Simulation summary

Within hybrid DFT (HSE06), the (Mg<sub>Al</sub>–Y<sub>Al</sub>) defect complex in alpha-aluminum oxide (space group R-3c) (charge +1, spin 1, about C1 symmetry, nucleus: O with 3 Al at 1.88 to 2.13 Å, with the most spin) is found to have a p-projected spin magnetization within the atom's PAW sphere of 0.603 electrons.
The (S<sub>O</sub>–Si<sub>Hf</sub>) defect complex in monoclinic hafnia (space group P2<sub>1</sub>/c) (charge -1, spin 1/2, on the O site with 4 Hf at a mean 2.20 Å, about C1 symmetry, nucleus: O with 3 Hf at 2.04 to 2.18 Å, 4.84 Å from the atom with the most spin) was studied in hybrid DFT (HSE06) (remark: this charge is never the stable one), where its p-projected spin magnetization within the atom's PAW sphere equals 0.011 electrons.